Formula & Symmetry & Case & Method & Remark & Lowest phonon scattering resonance frequency (sharp or broad) from phase-shift analysis [THz] \\
\hline
β-SiC & - & Li substituting for C, q = +1, 2 unpaired spins, Li relaxed into an interstitial-vacancy-like geometry & HSE06 (partly with r2SCAN force constants) + T-matrix & not checked against measurements; the defect's scattering is probably a little low; a charged defect's resonance can depend on the cell's size; leaves out scattering by the defect's spin or reorientation; from a small supercell, whose images affect the defect strongly; rough, as a distortion around the defect is nearly unstable & 2.0 \\
alpha-Al₂O₃ & R3̄c, rhombohedral & Bi substituting for Al, defect charge of +2 & HSE06 (partly with r2SCAN force constants) + T-matrix & not checked against measurements; the defect's scattering is probably a little low; a charged defect's resonance can depend on the cell's size & 3.6 \\